Formula, Space group, System, Method, Remark, Result
clean W(110) surface, -, "HfI4 adsorbed on a full inhibitor layer of aniline (bound by aniline → C6H6N* + ½ H2; 2.0 per nm²), less one molecule per cell,, 1.48 nm² cell, gas at 10 Pa", transition-state theory on rev-vdW-DF2//r²SCAN+rVV10, not checked against measurements; with estimated vibrations, "log10 θ_eq of the intact molecule at 250 °C, neglecting reactions 0.0"
Cl substituting for Si at the coincidence interface of tetragonal MoSi2(110) with Si-terminated 3C-SiC(111), -, "one solute atom per 0.71 nm², matched at 4:9 surface cells, rotated by 0.1°, SiC strained by -2% and -2.3%", RPBE, "the same calculation in r2SCAN missed its lab check; an idealized interface, with no sites tried inside the SiC", "ΔW_sep per solute atom (Rice-Wang), solute on the MoSi2 fracture surface, negative for embrittlement -1.86 eV"
the gas-phase dissociation NiF(OH) → NiF + OH, -, -, B2GP-PLYP-D3(BJ)//ωB97X-D3(BJ), not checked against measurements, bond cleavage energy at 0 K 3.69 eV
Ta, Im-3m, substitutional Si dopant (Si_Ta), DFT-r2SCAN, not checked against measurements, solution energy of Si relative to bulk Si -0.60 eV
PH3 adsorbed on Al/Ni-terminated NiAl(110), -, -, rev-vdW-DF2, -, closest P(ads)–Ni(surf) contact 2.18 Å; r(P–H) within the adsorbate 1.43 Å
Rh(hfac)(CO)2 adsorbed on Rh(211), -, hfac: hexafluoroacetylacetonate, optB88-vdW//rev-vdW-DF2, the same calculation in rev-vdW-DF2 missed its lab check, energy of adsorption (negative = exothermic) -3.93 eV; E_f [Rh(s)/CH4(g)/H2O(g)/HF(g)/H2(g) references] 9.65 eV
4H-SiC, P63mc, "Ca on Si's site, on the 2a site with 4 C neighbours at a mean 1.88 Å", DFT-r2SCAN, the spin is unsure, "on-site magnetic moment of Ca in the -1 charge state, integrated over the PAW sphere 0.06 μ_B"
zinc blende Al0.75Sc0.25N with compensating cation and N vacancies on 4.17% and 4.17% of their respective sites, -, "stress-free, one quasi-random Al34Sc12N46 cell", DFT (LDA), not checked against measurements, energy relative to the wurtzite phase 110.8 meV per formula unit
hydroxylated m-HfO2(-111) slab with 2.3 singly coordinated and 2.3 bridge-bonded OH groups per nm² of surface, -, "surface O atom (bonded to 3 Hf, and to Mo of the adsorbate; 1.0 Å below the adsorbate-free surface's top heavy atom) beside the adsorbed product of the step O-H* + MoCl5 → O-MoCl4* + HCl, coverage 0.76 per nm²", r²SCAN ΔSCF on r²SCAN+rVV10 geometries, "its lab check passed, but had no case like this; the product may have lower forms", "O 1s core-electron binding energy (CEBE) from the adsorbate-free substrate's vacuum level on a scale anchored to one measured line 535.61 eV; oxygen 1s core-electron binding energy shift (ΔCEBE) from the same level in the substrate 0.41 eV; O 1s CLS in the initial-state approximation, relative to the substrate peak 0.59 eV; O 1s final-state shift vs. the substrate line -0.18 eV"
gas-phase reaction Ru(dmpd)2 + Si(OH)4 → Ru(OSi(OH)3)(dmpd) + Hdmpd, -, "second reactant: a molecular model of a silanol, in a model with no Si-H; surface modeled: silica; Hdmpd: 2,4-dimethyl-1,3-pentadiene, dmpd: 2,4-dimethylpentadienyl", ωB97X-D3(BJ), -, activation entropy at 298 K and 1 bar relative to the separated reactants on the singlet surface -181.0 J/(mol K); ZPE correction to the singlet barrier height measured from the isolated reactants -8.6 kJ mol⁻¹
polar orthorhombic (Pca21) Hf0.5Zr0.5O2 with Sn on 18.8% of the cation sites, -, "stress-free, one quasi-random Hf13Zr13Sn6O64 cell, uniform polarization reversal with oxygen crossing the cation planes, through Pbcm", DFT-r2SCAN, the same calculation in r2SCAN+rVV10 missed its lab check; real films switch at far lower fields, "E_c (intrinsic, max. path slope, forward) 15.5 MV/cm; ideal coercive field from the steepest point of the switching energy profile, backward 15.3 MV/cm"
AuTi3H3, Pm-3n, -, DFT-r2SCAN, -, lattice constant a 5.269 Å
nitrogen vacancy near the Si2N2O/Si(001) interface, -, "3.2 Å into the amorphous Si2N2O from interface 2, at a site bonded to 3 Si", DFT-HSE06, one site in one model; one charge is only metastable; this method missed its lab check, "E(+1/0) − E_V, with E_V of Si 1.28 eV; E_C − E_t (+1/0, Si) -0.16 eV; +1/0 trap level above the valence band edge of amorphous Si2N2O 2.95 eV; conduction band minimum of amorphous Si2N2O minus the (+1/0) charge transition level 2.05 eV"
carbon-depositing step CCN* → CN* + C* on mixed aluminum/iridium-terminated IrAl(110), -, -, rev-vdW-DF2, the surface itself rearranges, "d_TS(C–C) of the breaking bond 1.83 Å; rigid-slab imaginary frequency at the first-order saddle point, given as a positive number 307 cm^-1; net Bader charge on the adsorbate in the activated complex -1.22 e; zero-point energy contribution to the forward activation barrier -0.06 eV"
Ag, Fm-3m, "in tension along [110], other stresses relaxed", DFT-r2SCAN, -, lateral strain normal to both the tensile axis and [001] at 1% elongation 0.0 %; lateral strain normal to both the tensile axis and [001] at 2.5% elongation 0.2 %; lateral strain normal to both the tensile axis and [001] at 5% elongation 0.5 %; lateral strain normal to both the tensile axis and [001] at 6.2% elongation 0.7 %; lateral strain normal to both the tensile axis and [001] at 6.9% elongation 0.8 %; lateral strain normal to both the tensile axis and [001] at 7.5% elongation 0.9 %
F transfer from Al(N(CH3)2)3F* to the Al/Rh-terminated RhAl(110) surface to give Al(N(CH3)2)3* and F*, -, -, RPBE//rev-vdW-DF2, this method puts whole depositions too far uphill, reaction energy at infinite separation of the adsorbed species -0.16 eV